With r2SCAN, we obtain for interstitial He in Zr5Ti4N10 (P-1) (remark: in a cell of 19 atoms) a binding energy of an extra helium atom to the host lattice of -0.77 eV and a relaxation volume Ω_rel of an interstitial helium atom of 1.5 Å^3.
With r2SCAN, we obtain for interstitial He (He_{i}) in Nb2Se (C2/m, No. 12) a binding energy of an extra helium atom to the host lattice of -0.05 eV, a relaxation volume Ω_rel of an interstitial helium atom of 1.2 Å^3 and a M_tot(host cell + one He atom) − M_tot(host cell) of 0.00 μB.
With r2SCAN, we obtain for interstitial He in Sc4InN3 (P63/mmc) a binding energy of an extra helium atom to the host lattice of -2.33 eV, a relaxation volume Ω_rel of an interstitial helium atom of 4.8 Å^3 and a M_tot(host cell + one He atom) − M_tot(host cell) of 0.00 μB.
With r2SCAN, we obtain for interstitial He (He_{i}) in Al2(CN2)3 (C2/m, No. 12) (remark: in a cell of 22 atoms) a binding energy of an extra helium atom to the host lattice of -0.48 eV and a relaxation volume Ω_rel of an interstitial helium atom of 4.6 Å^3.
With r2SCAN, we obtain for interstitial He in Y3Pa3Ge2Si9 (Imm2) a binding energy of an extra helium atom to the host lattice of -1.08 eV, a relaxation volume Ω_rel of an interstitial helium atom of 6.4 Å^3 and a M_tot(host cell + one He atom) − M_tot(host cell) of 0.00 μB.
Calculations on interstitial He (He_{i}) in rutile NbO2 (P4_2/mnm, No. 136) with r2SCAN yield a binding energy of an extra helium atom to the host lattice of -1.27 eV, a relaxation volume Ω_rel of an interstitial helium atom of 0.9 Å^3 and a M_tot(host cell + one He atom) − M_tot(host cell) of 0.00 μB.
With r2SCAN, we obtain for interstitial He (He_{i}) in NaZr2N3 (P6_3/mmc, No. 194) a binding energy of an extra helium atom to the host lattice of -0.82 eV, a relaxation volume Ω_rel of an interstitial helium atom of 3.3 Å^3 and a M_tot(host cell + one He atom) − M_tot(host cell) of 0.00 μB.
With r2SCAN, we obtain for interstitial He in NaZr6C2 (R-3m) a binding energy of an extra helium atom to the host lattice of -0.89 eV, a relaxation volume Ω_rel of an interstitial helium atom of 9.0 Å^3 and a M_tot(host cell + one He atom) − M_tot(host cell) of -0.47 μB.
With r2SCAN, we obtain for interstitial He (He_{i}) in half-Heusler ZrPtSn (remark: in a cell of 12 atoms) a binding energy of an extra helium atom to the host lattice of -1.03 eV and a relaxation volume Ω_rel of an interstitial helium atom of 2.7 Å^3.
With r2SCAN, we obtain for interstitial He (He_{i}) in SrLaN3 (Cmcm, No. 63) a binding energy of an extra helium atom to the host lattice of -0.85 eV, a relaxation volume Ω_rel of an interstitial helium atom of 20.2 Å^3 and a M_tot(host cell + one He atom) − M_tot(host cell) of 0.00 μB.
With r2SCAN, we obtain for interstitial He (He_{i}) in NaTa7Nb2C9 (P4/mmm, No. 123) a binding energy of an extra helium atom to the host lattice of -0.98 eV, a relaxation volume Ω_rel of an interstitial helium atom of 2.8 Å^3 and a M_tot(host cell + one He atom) − M_tot(host cell) of 0.00 μB.
Calculations on interstitial He (He_{i}) in Nb4ZnC3 (P6_3/mmc, No. 194) with r2SCAN yield a binding energy of an extra helium atom to the host lattice of -1.14 eV, a relaxation volume Ω_rel of an interstitial helium atom of 7.0 Å^3 and a M_tot(host cell + one He atom) − M_tot(host cell) of 0.00 μB.
With r2SCAN, we obtain for interstitial He (He_{i}) in Hf2AuC (P4/nmm, No. 129) a binding energy of an extra helium atom to the host lattice of -2.85 eV, a relaxation volume Ω_rel of an interstitial helium atom of 4.7 Å^3 and a M_tot(host cell + one He atom) − M_tot(host cell) of 0.00 μB.
With LDA, we obtain for interstitial He (He_{i}) in Sc6Nb3C8 (P-31m, No. 162) a binding energy of an extra helium atom to the host lattice of -0.45 eV, a relaxation volume Ω_rel of an interstitial helium atom of 1.6 Å^3 and a M_tot(host cell + one He atom) − M_tot(host cell) of 0.00 μB.
With r2SCAN, we obtain for interstitial He in LaYPd6 (P4/mmm) a binding energy of an extra helium atom to the host lattice of -2.73 eV, a relaxation volume Ω_rel of an interstitial helium atom of 8.4 Å^3 and a M_tot(host cell + one He atom) − M_tot(host cell) of 0.00 μB.
Calculations on interstitial He in Na2SbAsO6 (Imma) with r2SCAN yield a binding energy of an extra helium atom to the host lattice of -0.16 eV, a relaxation volume Ω_rel of an interstitial helium atom of 0.6 Å^3 and a M_tot(host cell + one He atom) − M_tot(host cell) of 0.00 μB.